1. monoclinic Fe2S3 (diiron trisulfide) [Cc]: r²SCAN+rVV10 largest atomic moment 3.34 μB, magnetisation 0.00 T, lead of parallel spins over the best other order -557.6 meV per magnetic atom
2. (1 1 1) cubic Na3Pd20P6 surface [Fm-3m]: the study of adsorption in HSE06 (starting from r²SCAN's structures) adsorption energy of H by HSE06 -0.53 eV, adsorption energy of S by HSE06 -1.271 eV, adsorption energy of H less that of S by HSE06 0.74 eV
3. hexagonal Mg6AgTl [P-6m2]: DFT (r2SCAN) magnetic moment 0.00 μB per atom
4. orthorhombic AgCuIn2Sn2S8 [Imm2]: hybrid DFT (HSE06) computed least direct gap 1.56 eV, computed band gap with spin-orbit coupling 1.42 eV
5. orthorhombic Sc3SbSe2 [Immm]: DFT (r2SCAN) formation energy -1.56 eV per atom
6. Ag23Au(PO4)8 [I-4]: r²SCANh computed band gap 1.21 eV
7. HgCdAsBr [Pmma]: r²SCAN+rVV10 computed band gap 1.53 eV
8. orthorhombic La3PdCu3 [Cmcm]: DFT (r2SCAN) magnetic moment 0.00 μB per atom
9. orthorhombic In5As3Se3 [Pmm2]: r²SCAN+rVV10 formation energy -0.49 eV per atom
10. 3R-niobium(IV) selenide: r²SCAN+D3 formation energy -1.00 eV per atom
11. Gd2Ni2Sn [Immm]: r²SCAN+rVV10 formation energy -0.57 eV per atom
12. tetragonal Ba3In2O6 [I4/mmm]: RPA on RPBE's orbitals, for r²SCAN's lowest face surface energy by the RPA 0.75 J/m²